Within r²SCAN, Sc2RuPt [P4/mmm] is found to have a lowest optical phonon frequency at Γ (imaginary shown as negative) of 126.4 cm⁻¹.
LuScTe2BrCl [#25] was studied in r2SCAN+D3(BJ), where its lowest optical phonon frequency at Γ (imaginary shown as negative) equals 51.67 cm⁻¹.
Within HSE06+D3(BJ), VSnSSe3 [#8] is found to have a magnetic moment per atom of 0.17 μ_B/atom.
In3AsS3 [Cm] (+1.5% uniaxial strain along [001]) was studied in PBEsol (remark: without LO-TO splitting), where its maximum zone-center phonon frequency (no LO-TO splitting) equals 335 cm⁻¹.
Within PBEsol, MoCoAl5 [#123] is found to have a cell volume per atom of 14.7 Å^3/atom.
Sr2NiCu [#160] was studied in SCAN+rVV10, where its electronic DOS in a window of about ±0.2 eV centered on the Fermi energy equals 0.732 states/eV per atom.
Within PET-OMat-S (machine-learned potential), TiIrRhCd [F-43m] is found to have a cell volume per atom of 15.8 Å^3/atom.
ordered Cd0.75Zn0.25Se [#160] (pressure: 1 GPa) was studied in HSE06, where its lowest optical phonon frequency at Γ (imaginary shown as negative) equals 29.40 cm⁻¹.
BaSrWMoO8 [#82] was studied in PBEsol (remark: doubtful), where its electron band mass equals 2.60 m₀.
CaAlGaPo4 [#23] was studied in PET-MAD-S 1.6+D3(BJ) (machine-learned potential), where its lowest optical phonon frequency at Γ (imaginary shown as negative) equals 40.71 cm⁻¹.
Sn7C [#25] (+0.75% axial strain in the [001] direction) was studied in r²SCAN, where its cell volume per atom equals 29.7 Å^3/atom.
AuInSSe [I212121] was studied in SCAN+rVV10 (remark: doubtful: it includes the strain energy of another functional's geometry), where its formation enthalpy equals -0.35 eV atom⁻¹.